Calculated properties

a cubic LaMg (100) contact to cubic perovskite RbCaF3 (100) was studied in r2SCAN+rVV10 with HSE06 band edges (remark: this method failed a lab check: a barrier's change between two metals on one substrate), where its Φ_Bn equals 0.654 eV and its Φ_Bp equals 8.06 eV.

a cubic ZrC (100) contact to sillenite-type Bi12GeO20 (100) was studied in r2SCAN+rVV10 with HSE06 band edges (remark: this method failed a lab check: a barrier's change between two metals on one substrate), where its Φ_Bn equals 1.03 eV and its Φ_Bp equals 2.34 eV.

the Pd (111)/Ca-terminated CaSnO3 (010) (orthorhombic perovskite type) interface was studied in r2SCAN+rVV10 with HSE06 band edges, where its Φ_Bn equals 1.17 eV.

hexagonal Ti2AlC (0001)/rhombohedral RbSmO2 (10-14), coincidence cell 2 was studied in r2SCAN+rVV10, where its shortest interfacial contact distance equals 2.04 angstrom and its interfacial dipole shift equals 4.14 eV.

monolayer WS2 supported on ZrTe2 was studied in r2SCAN+rVV10 with HSE06 band edges (remark: this method failed a lab check: a barrier's change between two contacts, against spectra), where its Φ_Bn equals 1.17 eV and its Φ_Bp equals 0.900 eV.

Within r2SCAN+rVV10, P63/mmc Cr2AlC(0001) on Cmcm YGe(001) is found to have an ideal work of separation of 3.04 J m⁻², a shortest interfacial contact distance of 2.41 angstrom and a contact potential V_c of 1.50 eV.

Within r2SCAN+rVV10, cubic LaZn (110)/hexagonal GaN (11-20) (remark: this method failed a lab check: work of separation) is found to have an ideal work of separation of 2.03 J m⁻².

Within r2SCAN, AuCu on amorphous ZrO2 (remark: a learned potential made the glass) is found to have a vacuum work function of the separated metal slab of 4.57 eV and a work of separation with slabs frozen at the interface geometry of 0.920 J m⁻².

hexagonal Sc2O2S (0001)/rhombohedral NaScO2 (0001) was studied in r2SCAN+rVV10, where its ideal work of separation equals 0.376 J m⁻², its shortest interfacial contact distance equals 2.37 angstrom and its interfacial dipole shift equals 0.932 eV.

Within r2SCAN+rVV10, the Pb (111)/TiO2-terminated BaTiO3 (001) (cubic perovskite type) interface is found to have a metal–substrate distance of 2.73 angstrom.

an α-W (111) contact to cubic FeS2 (100) was studied in r2SCAN+rVV10 with HSE06 band edges (remark: this method failed a lab check: a barrier's change between two metals on one substrate), where its Φ_Bn equals 0.402 eV and its Φ_Bp equals 1.84 eV.

Within HSE06 with r2SCAN's spin-orbit shift, the BiOCl/In2Se3-oct vdW heterojunction is found to have a calculated band gap of In2Se3-oct of 1.50 eV and a calculated band gap of BiOCl of 3.51 eV.

Within r2SCAN+rVV10, Fe3Co7 [C2/m] is found to have a DFT (r2SCAN+rVV10) work of adhesion to the copper (001) surface of 3.90 J m⁻² and a wetting ratio with the copper (001) surface calculated using r2SCAN with the rVV10 van der Waals correction of 0.953.

cubic Ge (100)/cubic Mg3NF3 (100) was studied in r2SCAN+rVV10, where its ideal work of separation equals 1.40 J m⁻², its shortest interfacial contact distance equals 2.18 angstrom and its interfacial dipole shift equals 2.23 eV.

Within r2SCAN, Cd1 Mg1 O2 [R-3m, rhombohedral] is found to have a G-modulus of 77 GPa and a tensile modulus of 198 GPa.

α-Ta (110)/tetragonal Cu2CdGeSe4 (001) was studied in r2SCAN+rVV10, where its shortest interfacial contact distance equals 2.55 angstrom and its interfacial dipole shift equals 0.389 eV.